Calculated properties

Al2GeSb2 (Imm2); r2SCAN+rVV10; formation energy per atom: -0.1 eV per atom
orthorhombic ZrTi2O5 (Cmc2_1); r2SCAN+U; formation energy per atom: -3.4 eV per atom
BaLa3As3S (P4/nmm); r²SCAN; formation energy per atom: -2.0 eV per atom
Li7Au3Bi6 (I-43d); r²SCAN; formation energy per atom: -0.3 eV per atom
monoclinic Zn2OS (P2_1), nonmagnetic calculation; r2SCAN+rVV10; formation energy per atom: -1.3 eV per atom
orthorhombic CaBiFeO4 (Pca2_1); r2SCAN+U; formation energy per atom: -2.0 eV per atom
monoclinic Ru2VO7 (P2/c); r2SCAN+rVV10; formation energy per atom: -1.6 eV per atom
orthorhombic CaAl2HfO6 (Pmc2_1); r²SCAN; formation energy per atom: -3.4 eV per atom
triclinic Pd2HfO5 (P-1); r²SCAN; formation energy per atom: -1.7 eV per atom
Fe2OsO6 (P42/mnm); r2SCAN+U; formation energy per atom: -1.5 eV per atom
Li7O3 (R-3m); r²SCAN; formation energy per atom: -1.7 eV per atom
orthorhombic Cr2Si (Immm); r²SCAN; formation energy per atom: -0.1 eV per atom
triclinic Ti3Nb2Sb (P-1); r²SCAN; formation energy per atom: -0.3 eV per atom
monoclinic MgBe4Se5 (Cc); r2SCAN+rVV10; formation energy per atom: -1.0 eV per atom
monoclinic Ba3La2Sb4 (P2_1/c); r2SCAN+rVV10; formation energy per atom: -1.4 eV per atom
orthorhombic Cu2TiO4 (Imma); r2SCAN+U; formation energy per atom: -1.8 eV per atom